First-principles data

Ruddlesden-Popper Sr5Ti4O13 with 4 Pb for Sr in 2 formula units, lowest arrangement found, stress-free, space group P-1, the ideal Ruddlesden-Popper cell's axes a ≤ b, single domain at 0 K and fixed strain; r2SCAN+rVV10 with PBEsol's Born charges and ε∞ (remark: this method missed its lab check); mean static permittivity 129; static permittivity along a 212; static permittivity along b 50.2; static permittivity along c 123
HfO2:(La,F) in the polar Pca2₁ phase, 12.5% cation-site La and 6.25% anion-site F, zero external stress, random alloy modelled by one Hf28La4O60F4 SQS; r2SCAN+rVV10; mean static permittivity (at fixed strain) 22.0; static permittivity along the long axis a (at fixed strain) 20.0; static permittivity along b (at fixed strain) 22.8; static permittivity along the polar axis c (at fixed strain) 23.3
Er-substituted SrHfO3 perovskite (2 Er replacing Hf, 1 O vacancy, 8-f.u. cell), most favorable arrangement found, cell and ions relaxed, space group Pm, pseudo-cubic axes with a ≤ b ≤ c, monodomain fixed-strain response at 0 K; GGA-PBEsol (remark: the same calculation in r2SCAN+rVV10 missed its lab check); mean static permittivity 28.3; static permittivity along a 33.3; static permittivity along b 25.5; static permittivity along c 26.0
polar Pca2₁ phase of HfO2 with 12.5 cat.% Y and compensating vacancies on 3.12% of O sites, the Y filling adjacent cation planes perpendicular to b in turn, Hf28Y4O62 supercell, zero stress; r2SCAN+rVV10; mean static permittivity (at fixed strain) 21.7; static permittivity along the long axis a (at fixed strain) 19.3; static permittivity along b (at fixed strain) 22.0; static permittivity along the polar axis c (at fixed strain) 24.0
tetragonal (P42/nmc) Hf0.5Zr0.5O2 with Sr on 3.12% of the cation sites and W on 3.12% of the cation sites, stress-free, one quasi-random Hf15Zr15SrWO64 cell; HSE (remark: the same calculation in r2SCAN+rVV10 missed its lab check; the tetragonal cell is distorted, and is tetragonal only on average; linear only in small fields); mean static permittivity (at fixed strain) 44.7; lowest principal static permittivity (at fixed strain) 20.3; middle principal static permittivity (at fixed strain) 46.2; highest principal static permittivity (at fixed strain) 67.6
rock-salt BaO with 2 Mg for Ba in 16 formula units, one quasi-random cell, stress-free, space group Cm, pseudocubic axes a ≤ b ≤ c, single domain at 0 K and fixed strain; GGA-PBEsol (remark: the same calculation in r2SCAN+rVV10 missed its lab check; the cell is polar, so this may be a frozen ferroelectric's response); mean static permittivity 33.5; static permittivity along a 34.0; static permittivity along b 34.0; static permittivity along c 32.7
perovskite CaTiO3 with 1 Sc for Ti and 1 interstitial H in 8 formula units, lowest arrangement found, stress-free, space group P1, pseudocubic axes a ≤ b ≤ c, single domain at 0 K and fixed strain; LDA (remark: the same calculation in r2SCAN+rVV10 missed its lab check; the cell is polar, so this may be a frozen ferroelectric's response; r2SCAN+rVV10 overestimates undoped CaTiO3's permittivity); mean static permittivity 104; static permittivity along a 133; static permittivity along b 104; static permittivity along c 74.0
Tb-doped polar orthorhombic ZrO2 (Pca2₁) with Tb on 12.5% of cation sites and charge-compensating vacancies on 3.12% of O sites, zero external stress, random alloy modelled by one Zr28Tb4O62 SQS; GGA-PBEsol (remark: a more distorted form of the stress-free polar phase is lower); mean static permittivity (at fixed strain) 27.3; static permittivity along the long axis a (at fixed strain) 21.9; static permittivity along b (at fixed strain) 27.5; static permittivity along the polar axis c (at fixed strain) 32.4